Calculated properties

Task: estimate the r2SCAN result for Ga$_{2}$Al$_{3}$Sb$_{5}$ [Imm2] (ε$_{biax}$ = -2.25% in the (100) plane).
Answer: m$_{h}$* (harmonic average over directions) 0.170 m_0, ΔE vs. the undeformed cell 11.32 meV/atom and mean in-plane stress (negative in compression) -2.764 GPa